DFT results

Formula & System & Theory & Remark & Result \\
\hline
single O atom adsorbed on the Se side of free-standing 2H Janus MoSSe monolayer & - & HSE06 hybrid DFT & not checked against measurements & E$_{form}$ (neutral, from O$_{2}$ gas) 0.57 eV \\
reaction [Fe(H$_{2}$O)$_{6}$]²⁺ ⇌ [Fe(OH)(H$_{2}$O)$_{5}$]⁺ + H⁺ in aqueous solution & - & ωB97M-V/SMD//B3LYP-D4 with no outer waters and a literature proton hydration energy & this method missed its lab check; the method's mean absolute error on like measurements is 4.1 log units & negative base-10 logarithm of the acid dissociation constant at 25 °C 6.5; ΔG° of reaction at 25 °C 36.9 kJ/mol \\
layered hexagonal Al$_{0.75}$Sc$_{0.25}$N doped with 8.33 cat% La, held flat & lattice-matched in plane to wurtzite (0001), biaxially strained by -1%, one SQS supercell (Al$_{32}$Sc$_{12}$La$_{4}$N$_{48}$) & HSE06 on r2SCAN+rVV10 geometries & not checked against measurements & highest occupied level with respect to that of the wurtzite film, using the anions for alignment 0.67 eV; CBM relative to the wurtzite film's CBM (anion-aligned) -0.53 eV \\
the gas-phase dissociation CF3CN → CF3 + CN & parent molecule: trifluoroacetonitrile & ωB97M-V//ωB97X-D3(BJ) & not checked against measurements & BDE(0 K) 5.11 eV \\
gas-phase dissociative electron attachment e⁻ + Cu(acac)(NH3) → Cu(NH3)⁻ + acac & acac: acetylacetonato & B2GP-PLYP-D3(BJ)//ωB97X-D3(BJ) & not checked against measurements & thermochemical threshold E$_{th}$(0 K) 3.93 eV \\
α-cristobalite SiO2(101) with 4.9 single silanols per nm² & etch step (*O)3Ge(OH) + HF(g) + H2O(g) → (*O)3GeF + H2O(g) + H2O(g) (HF replacing OH, with H2O as the proton's relay; Ge in place of the reacting Si atom), 1.63 nm² cell & r2SCAN+rVV10 & - & Ge–F distance of the newly created bond at the product geometry 1.71 angstrom \\
CuAu-ordered Ga$_{0.5}$Al$_{0.5}$As & $\mathrm{Cr_{Al}}$, alloy with an ordered atomic arrangement & r2SCAN with HSE06 band edges & such peaks were too low in GaN; this method missed its lab check on levels & emission maximum assuming radiative hole capture by a center of charge -1 0.91 eV \\
interstitial hydrogen in amorphous indium gallium zinc oxide (In:Ga:Zn = 2:2:1) & 168-atom cell, configuration 5 & r2SCAN meta-GGA & a learned potential made the glass; not checked against measurements; the RPA puts such levels lower in energy; the trap may ionise in a larger cell & energy separation E$_{C}$ − E$_{T}$ for the +1/-1 transition between the lowest-energy sites of the two charge states -0.84 eV \\